At the LAK on r2SCAN geometries level, an O atom (bonded to 1 In and 3 Zn; to 1 In and 4 Zn without the defect; 2.31 Å from the defect) at an O vacancy (charge +2; the missing O was bonded to 4 Zn; nearest metals Zn at 2.0 Å, Zn at 2.1 Å, Zn at 2.3 Å, Zn at 2.5 Å and Zn at 3.3 Å) in amorphous In-Zn mixed oxide with a molar In-to-Zn ratio of 1:5 (remark: such values missed their lab check; a learned potential made the glass; includes a lasting rearrangement of the glass) shows a ¹⁷O C_Q of -2.00 MHz.
According to transition-state theory on r2SCAN+rVV10, the reaction Si4H10(g) → Si2H5* + Si2H5* (dissociative adsorption; Si2H5 goes to the Si rest atom and Si2H5 to the Si adatom) at an adatom and the nearest rest atom (bare Si and bare Si) on 2×2 adatom structure of clean Si(111) (1.54 nm² simulation cell) (remark: this method missed its lab check on barriers) has a log10 of the rate constant in s⁻¹ from the adsorbed state at 400 °C of 10.0, a log10 of the rate constant in s⁻¹ from the adsorbed state at 600 °C of 10.5, a log10 of the rate constant in s⁻¹ from the adsorbed state at 800 °C of 10.9 and a log10 of the rate constant in s⁻¹ from the adsorbed state at 1000 °C of 11.1.
At the HSE06 on r2SCAN geometries level, an O atom (bonded to 2 In and 1 Ga; 3.45 Å from the defect) at interstitial H (charge +1; as a hydroxyl; nearest metals In at 2.3 Å, Ga at 2.4 Å, Ga at 2.7 Å, In at 3.0 Å and In at 3.2 Å) in amorphous In-Ga mixed oxide with a molar In-to-Ga ratio of 2:1 (remark: such values missed their lab check; a learned potential made the glass) shows a ¹⁷O C_Q of 6.28 MHz.
At the r2SCAN on HSE06 geometries level, the indium–lutetium complex (In_Hf–Lu_Hf) in monoclinic HfO2 (charge -1, spin 1/2, about C1 symmetry, nucleus: In with 7 O at 2.11 to 2.38 Å, part of the defect, 2.28 Å from the atom with the most spin) (remark: this charge is never the stable one) shows a quadrupolar coupling constant C_Q of ¹¹⁵In of 97.3 MHz and an atomic spin population (Voronoi partitioning) of -0.004 electrons.
According to harmonic transition-state theory on rev-vdW-DF2, N2H4(ad) → NH2NH(ad) + H(ad) on EtCp/Mo(110) (EtCp precoverage 2.3 × 10¹⁴ cm⁻²) (periodic surface cell of 1.75 square nanometres) (remark: this method missed its lab check on clean surfaces' barriers; any barrier to entering the layer is left out) has a log10 of the reactive sticking probability at 300 °C, assuming no blocking by the layer of -0.1.
According to PBEsol on r2SCAN+rVV10 geometries, a free-standing (001) film of 6 cation layers cut from polar orthorhombic (Pca21) Hf0.5Zr0.5O2 (polar axis c, Hf and Zr in alternate planes, 1×2 cell, with 2 × (OH⁻ added on the positive face and H⁺ added on the negative face), doped with 1 Y for Hf and 1 interstitial H per 53 Å² cell, dopants in the outermost cation layer at the polarization's positive face) (remark: not checked against measurements; includes a lasting rearrangement of the host) has a ΔE_sol for host + bixbyite Y2O3 + H2O → doped host + monoclinic HfO2 of -1.145 eV per Y.
At the r2SCAN level, a Ga atom (bonded to 4 O; 2.88 Å from the defect) at interstitial H (charge -1; as H on metal; nearest metals Ga at 1.5 Å, Zn at 2.4 Å, Ga at 2.5 Å, Ga at 2.9 Å and Ga at 3.3 Å) in amorphous Ga-Zn mixed oxide with a molar Ga-to-Zn ratio of 2:1 (remark: such values missed their lab check; a learned potential made the glass; usually not the lowest form at this charge) shows a C_Q (e²qQ/h) of ⁷¹Ga of 15.9 MHz and an electric-field-gradient (EFG) asymmetry η of 0.70.
At the r2SCAN level, N on O's site next to interstitial H in InGaZnO4 (P2/m) (with its cations ordered, on the O site with 2 Ga + 2 Zn neighbours at a mean 2.03 Å, net spin 1 μB at charge +1 and 0 μB at charge 0, in a metastable form at charge 0) (remark: one charge is never the lowest (negative U); the pair isn't bound at some charges; this method missed its lab check) shows a (+1/0) donor level above the valence band of 0.58 eV and a donor ionization energy (+1/0) of 1.22 eV.
According to PBEsol ΔSCF on r2SCAN+rVV10 geometries, a C atom (in C12H29N3Ta; bonded to N and 3 C) of the adsorbed product of the step O-H* + Ta(NtBu)(NEt2)3 → O-Ta(NtBu)(NEt2)2* + HNEt2 on hydroxylated α-Al2O3(0001) termination with 15.3 μ-OH/nm² (adsorbed at an areal density of 0.73/nm²) (remark: not checked against measurements; the product may have lower forms) has a core-level C 1s binding-energy shift (relative to C bonded to N and 3 C in gaseous Ta(NtBu)(NEt2)3) of -1.08 eV.
According to transition-state theory on PBEsol, one adsorbed tin atom at a step with a triangular microfacet (B type) on the (111) surface of palladium (remark: the same calculation in r2SCAN+rVV10 missed its lab check on barriers; the program warned about an electronic state) has an adatom jump rate per path on the terrace at 25 °C of 1e+10 s⁻¹ and an adatom jump rate per path on the terrace at 100 °C of 2.9e+10 s⁻¹.
According to LAK on r2SCAN geometries, an O atom (bonded to 1 In, 1 Ga and 1 Zn; 3.05 Å from the defect) at interstitial H (charge -1; as a hydroxyl; nearest metals Ga at 2.2 Å, Zn at 2.4 Å, Zn at 2.5 Å, Ga at 2.5 Å and Zn at 2.6 Å) in amorphous In-Ga-Zn oxide (In:Ga:Zn = 1:2:1) (remark: such values missed their lab check; a learned potential made the glass; metals trap two of the electrons, and in HSE06 such forms are almost never as stable as charge +1; includes a lasting rearrangement of the glass) has a ¹⁷O C_Q of 5.23 MHz.
At the DD-PBE0 on HSE06 geometries level, the silicon–tungsten complex (Si_Hf–W_Hf) in ordered Hf0.5Zr0.5O2 (Pc, #7) (polar orthorhombic phase, Hf and Zr in alternate (001) planes, charge -1, spin 3/2, about C1 symmetry, nucleus: O with 1 Zr at 2.09 Å, 1 W at 2.13 Å and 1 Hf at 2.14 Å, 2.13 Å from the atom with the most spin) (remark: the sign means little, as η is near 1) shows an oxygen-17 quadrupole coupling constant (QCC) of -2.03 MHz.
According to PBEsol on r2SCAN geometries, vacancy-mediated tantalum diffusion in OsAl (Pm-3m, #221) (from substitutional Ta on the Os sublattice plus an Os vacancy, the most stable pair having Ta on an Al site) (remark: not checked against measurements; the host rearranges differently round the pair and the lone vacancy) has a solute–vacancy binding energy (positive = attractive) of 0.92 eV.
At the HSE06 ΔSCF level, a C atom (bonded to 3 Si at 1.75 to 1.78 Å; 2.9 Å from the defect's centre; 1.0 Å into the 4H-SiC from the interface) at a C vacancy (charge 0; 2.2 Å into the 4H-SiC from the interface) in a stack of SiO2/4H-SiC(11-20) (remark: atoms' shifts narrowly missed their lab check; one small model of the interface; atoms move off their sites) shows a C 1s BE shift vs. the same atom without the defect of -3.84 eV.
At the r2SCAN with a full core hole level, an O atom (neighbours In at 2.07 Å (which has 6 O), In at 2.09 Å (5 O), In at 2.11 Å (6 O)) in amorphous In-Zn oxide (In:Zn = 2:1) (defect-free, quenched sample 2, 1 eV broadening, energy scale calibrated to ZnO's measured peak) (remark: not checked against measurements; a learned potential made the glass) shows an O K-edge XANES peak height (absolute cross section, peak 1 of 3) of 0.85 Mb, an O K-edge absorption cross section at the 2nd of 3 peaks of 0.73 Mb and an oxygen K-edge X-ray absorption cross section at peak 3 of 3 of 0.72 Mb.
At the LAK on r2SCAN geometries level, an O atom (bonded to 2 In and 1 Ga; 3.53 Å from the defect) at interstitial H (charge -1; as a hydroxyl; nearest metals In at 2.5 Å, In at 2.5 Å, In at 2.6 Å, In at 2.8 Å and Ga at 3.0 Å) in amorphous In-Ga oxide (In:Ga = 1:1) (remark: such values missed their lab check; a learned potential made the glass; metals trap two of the electrons, and in HSE06 such forms are almost never as stable as charge +1; includes a lasting rearrangement of the glass) shows a ¹⁷O C_Q of 5.34 MHz.